Simulation summary

B3LYP-D4/C-PCM run on Sc-N acid hydrolysis TS with H₃O⁺ in water, Sc(OH)₂(H₂O)-NHSc(OH)₂(H₂O) cluster model of ScN, 3 further explicit waters, etchant at 1 mol/L, hydrolysis; at this point: Sc-N breaks and 2 H transfers finished: length of the Sc–N bond to the leaving group = 2.849 Å, magnitude of the imaginary frequency ν‡ = 140 cm⁻¹
rev-vdW-DF2//r2SCAN+rVV10 run on clean Si(111)-(2×2) adatom reconstruction, reaction Sb(CH3)3(g) → Sb(CH3)2* + CH3* (dissociative adsorption; Sb(CH3)2 goes to the Si rest atom and CH3 to the Si adatom) at an adatom and the nearest rest atom (bare Si and bare Si), slab model with a 1.54 nm² lateral cell (remark: r2SCAN+rVV10 missed its lab check on barriers; a spin crossing wasn't calculated; the path was followed in a higher electronic state; the surface has already gained unpaired spins) finished: ΔE‡ (from the adsorbed state) = 0.79 eV
PBEsol ΔSCF on r2SCAN+rVV10 geometries run on fluorinated ZnO(10-10) surface of wurtzite, 11.9 F per nm², surface Zn atom (bonded to O and 2 F, and to O of the adsorbate; 0.9 Å below the adsorbate-free surface's top heavy atom; one of 2 alike) beside reacted acetylacetone (enol) (split into C5H7O2 (on Zn) and H (on O)), at a coverage of 0.75/nm² (remark: its lab check passed, but had no case like this; the surface is metastable, as it has a lower form; its calibration, in a metal, may not carry over; other products may be lower) finished: BE(Zn 2p3/2) relative to E_vac of the surface prior to adsorption (single-line experimental calibration) = 1027.65 eV
DD-r2SCAN run on zinc blende GaP, substitutional Cd on the Ga site complexed with substitutional N on the P site, lowest-energy structure taken separately for each charge (remark: not checked against measurements) finished: Ω_rel for q = -1 with E_F at the valence-band maximum = -12.3 Å3, trace of the relaxation volume tensor for q = -1, E_F at the CBM = -9.5 Å3, dE_f/dε_∥ ((001) biaxial strain, tension positive, charge state -1, E_F = E_VBM) = 80 meV/%, rate of change of the formation energy with uniaxial-stress tensile strain along [110], q = -1, Fermi energy at the valence band edge, lowest value over orientations = 29 meV/%, maximum strain derivative of the defect formation energy over orientations, uniaxial tension along [110], charge state -1, Fermi level at the VBM = 49 meV/%
r²SCAN run on amorphous In-Ga-Zn oxide (In:Ga:Zn = 3:2:1), O atom (bonded to 3 In and 1 Zn; 3.53 Å from the defect) at an O vacancy (charge +2; the missing O was bonded to 1 In, 1 Ga and 2 Zn; nearest metals Ga at 2.3 Å, Zn at 2.3 Å, Zn at 2.5 Å, In at 2.6 Å and Zn at 3.1 Å) (remark: not checked against measurements; a learned potential made the glass; without the cell's charged background, about 0.2 eV higher per unit of positive charge; with the core hole its sign may differ) finished: initial-state ΔBE(O 1s) vs. the O mean in the defect-free film = 0.00 eV, O 1s binding energy shift without final-state effects, relative to the same atom in the absence of the defect = 0.07 eV
RPBE on r2SCAN geometries run on α-cristobalite SiO₂(101) with 4.9 F per nm², after adding 4.9 HF per nm², recoil ejection of H from the surface, kick along the outward normal to the H atom and not to its ligands, which has 1 H-F bond to the surface or its ligands and lies 1.16 Å below the highest atom, 1.63 nm² cell at 0 K (remark: not checked against measurements) finished: neutral H removal energy at frozen geometry = 5.99 eV
r²SCAN run on a-InGaZnO (In:Ga:Zn = 2:1:3), O atom (bonded to 2 In and 2 Zn; 3.93 Å from the defect) at an O vacancy (charge +2; the missing O was bonded to 2 In and 1 Zn; nearest metals Zn at 2.3 Å, In at 2.3 Å, In at 2.8 Å, In at 3.1 Å and In at 3.2 Å) (remark: not checked against measurements; a learned potential made the glass; without the cell's charged background, about 0.2 eV higher per unit of positive charge; with the core hole its sign may differ) finished: initial-state ΔBE(O 1s) vs. the O mean in the defect-free film = 0.12 eV, O 1s binding energy shift without final-state effects, relative to the same atom in the absence of the defect = -0.04 eV
HSE06-D3(BJ)//r2SCAN+rVV10 run on fluorinated (-111)-oriented slab of monoclinic ZrO₂ with 18.0 × 10¹⁴ fluorine atoms per cm², ligand transfer F* + AlCl(CH3)2 → Cl* + AlF(CH3)2, which hands Cl to a top Zr atom (originally bonded to 5 F and 3 O; already with 1 Cl in place of as many F), periodic surface cell, 1.33 nm² in area (remark: r2SCAN+rVV10 missed its lab check on barriers; a lower path may exist; the starting surface has a lower form; the surface is metastable, as it has a lower form) finished: barrier height measured from the adsorbed state = 0.94 eV, E_TS relative to the separated reactants = -0.71 eV, E_a,rev (from the adsorbed products) = 0.29 eV
HSE06 ΔSCF on r2SCAN+rVV10 geometries run on bixbyite (Ia-3) In₂O₃ with a hydroxylated (111) face carrying bridging OH at an areal density of 3.4 nm⁻², C atom (in C6H18HfN3; bonded to 3 H and N; one of 6 alike) of the adsorbed product of the step O-H* + Hf(NMe2)4 → O-Hf(NMe2)3* + HNMe2, at a coverage of 0.56/nm² (remark: not checked against measurements; the product may have lower forms) finished: C 1s binding-energy shift relative to gas-phase Hf(NMe2)4 (C bonded to 3 H and N), averaged over 8 atoms of this kind = -1.37 eV
binary-encounter-Bethe (BEB) theory on G0W0 levels//ωB97X-D3(BJ) run on gaseous Mo(CO)4(PMe3), name: tetracarbonyl(trimethylphosphine)molybdenum (remark: not checked against measurements) finished: total ionization cross section at an incident electron energy of 50 eV = 30.3 Å², total ionization cross section at an incident electron energy of 70 eV = 32.3 Å², total ionization cross section at an incident electron energy of 100 eV = 31.7 Å², total ionization cross section at an incident electron energy of 200 eV = 25.6 Å², total ionization cross section at an incident electron energy of 500 eV = 15.3 Å², total ionization cross section at an incident electron energy of 1000 eV = 9.31 Å²
HISS run on oxygen interstitial near the heterointerface of an amorphous La₂O₃ film on amorphous SiO₂, 2.0 Å into the amorphous SiO2 from interface 1, bonded to 1 La + 1 O + 1 Si at charge 0, bonded to 2 Si at charge -2, Fermi level at the VBM of amorphous La2O3, against O2 molecules (remark: one site in one model; includes a wider rearrangement of the stack; not checked against measurements) finished: E_f (q = -2) = 4.03 eV
rev-vdW-DF2 run on dissociation of adsorbed SiH₃N(CH₃)₂ into adsorbed N(CH₃)₂ and SiH₃ on the Si-terminated NbSi₂(10-12) surface precovered with 13.7 silicon atoms per nm², slab area 1.53 × 10⁻¹⁴ cm² per cell (remark: this method missed its lab check on clean surfaces' barriers; the layer has a lower arrangement that the search missed; the surface itself rearranges) finished: transition-state energy relative to the gas-phase reactant = -0.40 eV